Computed values

| Compound | Case | Functional | Remark | Result |
|---|---|---|---|---|
| H/3C-SiC(001)-2×1 | neutral N atom on C's site, 1.52 nm² surface cell | r2SCAN+rVV10 | - | mean N–host bond length d_avg at a site in the second atomic layer 1.88 angstrom; mean nitrogen–host bond length in the fourth atomic layer between the dimer rows 1.92 angstrom; mean N–host bond length at a layer-4 site under a dimer row 1.90 angstrom; average N–host bond length for N in the sixth atomic layer 1.91 angstrom; mean length of the N atom's bonds to the host (in the eighth atomic layer) 1.90 Å |
| H-terminated Ge(001)-(2×1) | neutral N atom on Ge's site, 1.28 nm² surface cell | r2SCAN+rVV10 | includes a rearrangement of the surface | mean N–host bond length d_avg at a site in the second atomic layer 1.93 angstrom; mean host–N bond length for substitutional N in the third atomic layer between the dimer rows 1.97 angstrom; mean nitrogen–host bond length in the fourth atomic layer between the dimer rows 1.97 angstrom |